At the DFT-r2SCAN level, an O atom (bonded to 1 In and 2 Zn; 3.77 Å from the defect) at an O vacancy (charge +2; the missing O was bonded to 1 Ga and 2 Zn; nearest metals Zn at 2.0 Å, Ga at 2.4 Å, Zn at 2.7 Å, Zn at 2.8 Å and Ga at 3.3 Å) in a-InGaZnO (In:Ga:Zn = 2:1:3) (remark: not checked against measurements; a learned potential made the glass; includes a lasting rearrangement of the glass; without the cell's charged background, about 0.2 eV higher per unit of positive charge; with the core hole its sign may differ) shows an initial-state contribution to the O 1s binding energy shift from the average over O atoms in the defect-free film of -0.19 eV and a ΔEB(O 1s, initial state) with respect to the same site in the defect-free cell of 0.48 eV.

At the DFT-r2SCAN level, an O atom (bonded to 3 Ga; 3.56 Å from the defect) at an O vacancy with one H 2.9 Å away (charge -1; as H on metal; the missing O was bonded to 4 Ga; the metals nearest to the vacant site are Ga at 1.4 Å, Ga at 1.5 Å, Ga at 2.4 Å, Ga at 3.5 Å and Ga at 3.8 Å) in amorphous indium gallium oxide with an atomic In:Ga ratio of 1:5 (remark: not checked against measurements; a learned potential made the glass; metals trap two of the electrons, and in HSE06 such forms are almost never as stable as charge +1; without the cell's charged background, about 0.2 eV higher per unit of positive charge; with the core hole its sign may differ) shows an initial-state contribution to the O 1s binding energy shift from the average over O atoms in the defect-free film of -0.74 eV and a ΔEB(O 1s, initial state) with respect to the same site in the defect-free cell of -0.08 eV.

At the DFT-r2SCAN level, an O atom (of a hydroxyl; neighbours Zn at 2.00 Å (which has 5 O), In at 2.26 Å (6 O), In at 2.33 Å (6 O); H at 0.979 Å; 0.98 Å from the defect) at an O vacancy holding two H (charge +2; as one H on metal and a hydroxyl; the missing O was bonded to 3 In and 1 Ga; nearest metals Ga at 1.8 Å, In at 2.2 Å, In at 2.5 Å, In at 2.8 Å and In at 3.6 Å) in a-InGaZnO (In:Ga:Zn = 10:1:1) (remark: not checked against measurements; a learned potential made the glass; includes a lasting rearrangement of the glass; without the cell's charged background, about 0.2 eV higher per unit of positive charge; with the core hole its sign may differ) shows an initial-state contribution to the O 1s binding energy shift from the average over O atoms in the defect-free film of 0.76 eV and a ΔEB(O 1s, initial state) with respect to the same site in the defect-free cell of 1.16 eV.

According to DFT-r2SCAN, an O atom (of a hydroxyl; neighbours Zn at 2.09 Å (which has 5 O), In at 2.15 Å (5 O), In at 2.16 Å (5 O); H at 0.995 Å; 0.99 Å from the defect) at interstitial H (charge -1; as a hydroxyl; nearest metals Zn at 2.2 Å, Zn at 2.5 Å, Zn at 2.6 Å, In at 2.8 Å and In at 2.9 Å) in amorphous In-Zn oxide (In:Zn = 1:2) (remark: not checked against measurements; a learned potential made the glass; it may ionize in a larger cell; metals trap two of the electrons, and in HSE06 such forms are almost never as stable as charge +1; without the cell's charged background, about 0.2 eV higher per unit of positive charge; with the core hole its sign may differ) has an initial-state contribution to the O 1s binding energy shift from the average over O atoms in the defect-free film of 0.45 eV and a ΔEB(O 1s, initial state) with respect to the same site in the defect-free cell of 0.39 eV.

According to DFT-r2SCAN, an O atom (bonded to 1 In and 2 Ga; 3.90 Å from the defect) at interstitial H (charge +1; as a hydroxyl; nearest metals In at 2.6 Å, In at 2.7 Å, In at 2.7 Å, Ga at 2.8 Å and In at 3.0 Å) in a-InGaZnO (In:Ga:Zn = 3:2:1) (remark: not checked against measurements; a learned potential made the glass; without the cell's charged background, about 0.2 eV higher per unit of positive charge; with the core hole its sign may differ) has an initial-state contribution to the O 1s binding energy shift from the average over O atoms in the defect-free film of 0.39 eV and a ΔEB(O 1s, initial state) with respect to the same site in the defect-free cell of 0.01 eV.

At the DFT-r2SCAN level, an O atom (bonded to 2 Ga and 2 Zn; 3.78 Å from the defect) at interstitial H (charge +1; as a hydroxyl; nearest metals Ga at 2.3 Å, Zn at 2.4 Å, Zn at 2.4 Å, Ga at 2.7 Å and Ga at 3.0 Å) in amorphous In-Ga-Zn oxide (In:Ga:Zn = 1:4:1) (remark: not checked against measurements; a learned potential made the glass; without the cell's charged background, about 0.2 eV higher per unit of positive charge; with the core hole its sign may differ) shows an initial-state contribution to the O 1s binding energy shift from the average over O atoms in the defect-free film of 0.37 eV and a ΔEB(O 1s, initial state) with respect to the same site in the defect-free cell of 0.30 eV.

According to DFT-r2SCAN, an O atom (bonded to 4 In; 3.57 Å from the defect) at an O vacancy (charge 0; the missing O was bonded to 3 In and 1 Zn; nearest metals In at 2.1 Å, Zn at 2.1 Å, In at 2.1 Å, In at 2.4 Å and In at 3.8 Å) in amorphous indium zinc oxide with an atomic In:Zn ratio of 5:1 (remark: not checked against measurements; a learned potential made the glass; it may ionize in a larger cell; with the core hole its sign may differ) has an initial-state contribution to the O 1s binding energy shift from the average over O atoms in the defect-free film of 0.57 eV and a ΔEB(O 1s, initial state) with respect to the same site in the defect-free cell of 0.07 eV.

At the DFT-r2SCAN level, an O atom (neighbours Ga at 1.84 Å (which has 4 O), Zn at 1.90 Å (4 O), Zn at 1.91 Å (4 O); 3.25 Å from the defect) at an O vacancy (charge 0; the missing O was bonded to 2 In and 1 Ga; nearest metals In at 1.3 Å, In at 1.8 Å, Ga at 2.9 Å, Zn at 3.3 Å and Zn at 3.5 Å) in a-InGaZnO (In:Ga:Zn = 1:3:2) (remark: not checked against measurements; a learned potential made the glass; with the core hole its sign may differ) shows an initial-state contribution to the O 1s binding energy shift from the average over O atoms in the defect-free film of -0.03 eV and a ΔEB(O 1s, initial state) with respect to the same site in the defect-free cell of -0.49 eV.

According to DFT-r2SCAN, an O atom (bonded to 2 In and 1 Ga; 2.78 Å from the defect) at an O vacancy holding one H (charge +1; as H on metal; the missing O was bonded to 4 In; nearest metals In at 2.2 Å, In at 2.4 Å, In at 2.6 Å, In at 2.7 Å and Ga at 2.9 Å) in amorphous indium gallium oxide with an atomic In:Ga ratio of 3:1 (remark: not checked against measurements; a learned potential made the glass; without the cell's charged background, about 0.2 eV higher per unit of positive charge; with the core hole its sign may differ) has an initial-state contribution to the O 1s binding energy shift from the average over O atoms in the defect-free film of -0.09 eV and a ΔEB(O 1s, initial state) with respect to the same site in the defect-free cell of 0.16 eV.

At the DFT-r2SCAN level, an O atom (bonded to 1 In, 1 Ga and 2 Zn; 2.95 Å from the defect) at interstitial H (charge +1; as a hydroxyl; nearest metals Ga at 2.5 Å, Zn at 2.6 Å, Zn at 2.8 Å, In at 2.9 Å and In at 2.9 Å) in a-InGaZnO (In:Ga:Zn = 2:3:1) (remark: not checked against measurements; a learned potential made the glass; without the cell's charged background, about 0.2 eV higher per unit of positive charge; with the core hole its sign may differ) shows an initial-state contribution to the O 1s binding energy shift from the average over O atoms in the defect-free film of 0.17 eV and a ΔEB(O 1s, initial state) with respect to the same site in the defect-free cell of 0.07 eV.

According to DFT-r2SCAN, an O atom (bonded to 2 Ga and 1 Zn; 2.74 Å from the defect) at interstitial H (charge -1; as H on metal; nearest metals Zn at 1.6 Å, Zn at 2.0 Å, Zn at 3.2 Å, Ga at 3.2 Å and Zn at 3.5 Å) in amorphous gallium zinc oxide with an atomic Ga:Zn ratio of 1:1 (remark: not checked against measurements; a learned potential made the glass; usually not the lowest form at this charge; without the cell's charged background, about 0.2 eV higher per unit of positive charge; with the core hole its sign may differ) has an initial-state contribution to the O 1s binding energy shift from the average over O atoms in the defect-free film of -0.26 eV and a ΔEB(O 1s, initial state) with respect to the same site in the defect-free cell of -0.04 eV.

At the DFT-r2SCAN level, an O atom (bonded to 2 In and 1 Zn; to 2 In and 2 Zn without the defect; 3.45 Å from the defect) at two interstitial H from a split H2 (charge 0; as one H on metal and a hydroxyl; the metals nearest to either H are Zn at 1.7 Å, In at 2.1 Å, In at 2.6 Å, In at 2.8 Å and In at 2.9 Å) in amorphous In-Zn oxide (In:Zn = 2:1) (remark: not checked against measurements; a learned potential made the glass; with the core hole its sign may differ) shows an initial-state contribution to the O 1s binding energy shift from the average over O atoms in the defect-free film of -0.34 eV and a ΔEB(O 1s, initial state) with respect to the same site in the defect-free cell of 0.03 eV.